[r²SCAN+U] monoclinic CaPbV2O8 (#12): modulus of rigidity = 33 GPa, E = 84 GPa
[r2SCAN meta-GGA] trigonal Hf4Sb2N3(0001) slab (#164): surface energy γ = 0.05 J/m2
[r²SCAN+rVV10] rhombohedral Be4ON2 (#160): ρ = 2.78 g cm⁻³, energy relative to competing phases = 49 meV per atom, cohesive energy (E_coh) = 5.71 eV atom⁻¹
[derived from a search for surface states (r²SCAN)] orthorhombic magnesium silicon arsenide (MgSiAs2) (#33) (remark: may differ on a face or cut of like energy): semi-local surface gap normalised to the bulk value, Eg,surf/Eg,bulk = 80 %
[BEEF-vdW] cubic ScHf3Co2 (#227): ρ = 10.65 g cm⁻³, energy relative to competing phases = 48 meV per atom, density of states at the Fermi level = 0.96 per eV per atom
[r2SCAN meta-GGA] orthorhombic HfPd4PtAu4 (#65): bulk elastic modulus = 177 GPa
[r2SCAN meta-GGA] rhombohedral Ta3C2As2 (#166): ρ = 11.89 g cm⁻³, cohesive energy (E_coh) = 6.86 eV atom⁻¹, density of states at the Fermi level = 0.63 per eV per atom
[r²SCAN+rVV10] orthorhombic BSCl(310) slab (#62): surface energy γ = 0.21 J/m2
[G0W0 with spin-orbit coupling] monoclinic RbKPbSnBr2Cl4 (#11): calculated bandgap = 4.36 eV
[HSE06 with spin-orbit coupling] hexagonal diamond Si (P63/mmc): minimum direct gap minus fundamental gap from HSE06 with spin-orbit coupling = 0.74 eV, HSE06 band gap reduction due to spin-orbit coupling = 0.02 eV
[r²SCAN+rVV10] tetragonal LiBSe2 (#122): ρ = 4.15 g cm⁻³, energy relative to competing phases = 8 meV per atom, cohesive energy (E_coh) = 4.00 eV atom⁻¹
[r2SCAN meta-GGA] tetragonal HfNi2Si2 (#139): ρ = 8.76 g cm⁻³, energy relative to competing phases = -8 meV per atom, cohesive energy (E_coh) = 5.78 eV atom⁻¹, density of states at the Fermi level = 0.47 per eV per atom
[r2SCAN meta-GGA] hexagonal SrPtO3 (#185): ρ = 7.84 g cm⁻³, energy relative to competing phases = 17 meV per atom, cohesive energy (E_coh) = 4.90 eV atom⁻¹
[r2SCAN meta-GGA] triclinic Gd8AgGa7O24 (#1): heat of formation = -2.79 eV atom⁻¹
[r²SCAN+rVV10] cubic Tb3AlBr3 (#221): volume = 27.9 A^3/atom
[r²SCAN+rVV10] rhombohedral Mg9Zn2As4Te5 (#166): heat of formation = -0.80 eV atom⁻¹